Computed values

crystal & space group & method & remark & relative energy E_rel (reference: P3221 structure) [meV atom⁻¹] \\
\hline
montroydite (mercuric oxide) & Pnma & r²SCAN+rVV10 & doubtful: it includes the strain energy of another functional's geometry & -2.58 \\